Calculated properties

CaPtMnSi2 (space group I-4m2) | r2SCAN | softest optical mode frequency at q = 0 (negative if unstable): 118.8 cm-1